DFT results

[DFT-r2SCAN] Nb6SnSb (Amm2): plasma frequency = 2.94 eV, rms Fermi velocity = 3.34 ×10⁵ m/s, resistivity times mean free path = 21.7 ×10⁻¹⁶ Ω m², lowest plasma frequency = 2.37 eV, highest plasma frequency = 3.50 eV, resistivity times mean free path along best axis = 18.0 ×10⁻¹⁶ Ω m²
[DFT-HSE06] cubic WFe4Ru (F-43m, No. 216): calculated band gap = 0.00 eV
[DFT-r2SCAN] rhombohedral Na3NiRh3S8 (R-3m, No. 166): energy above hull = 22 meV/atom, cohesive energy = 4.01 eV/atom, density = 4.15 g/cm³
[r2SCAN+U] trigonal NiRuTeO6 (P-31c, No. 163): states at the Fermi level per eV per atom of its element (Ni 3d) = 0.006, states at the Fermi level per eV per atom of its element (Ru 4d) = 0.64, states at the Fermi level per eV per atom of its element (Te 5s) = 0.042, states at the Fermi level per eV per atom of its element (Te 5p) = 0.008, states at the Fermi level per eV per atom of its element (O 2p) = 0.049
[r2SCAN+rVV10] triclinic Cu2GaCl6 (P-1, No. 2): electron density of states mass = 7.0 m_e, effective density of conduction states at 300 K = 4.7e+20 per cm³, distance to the next conduction band of its spin = 2.66 eV, hole mass = 3.3 m_e, hole density of states mass = 3.8 m_e, effective density of valence states at 300 K = 1.9e+20 per cm³
[r2SCAN shifted to the HSE06 gap] orthorhombic Pr4O4(PO4)Cl (Pmn2_1, No. 31) (remark: 4f levels left out): onset of direct absorption at 1 per μm = 6.32 eV, calculated onset above band gap = 0.28 eV, onset of direct absorption at 10 per μm = 6.60 eV, direct absorption at 589 nm = 0.00 per μm, efficiency of an ideal solar cell 0.5 μm thick by direct absorption = 0.0 %
[r2SCAN+rVV10] orthorhombic CuC2N3 (Cmcm, No. 63): distance to the next valence band = 0.01 eV
[DFT-r2SCAN] monoclinic Co5Al (C2/m, No. 12): mean Bader basin volume (Co) = 12.4 Å³, mean Bader basin volume (Al) = 5.7 Å³